crystal, symmetry, system, method, remark, reciprocal of the direction-averaged inverse hole effective mass [m_0]
yttrium oxyorthogermanate (Y₂GeO₅), "C2/c, No. 15", "(001) biaxial strain, ε = +0.8%", GGA-PBE, doubtful, 2.101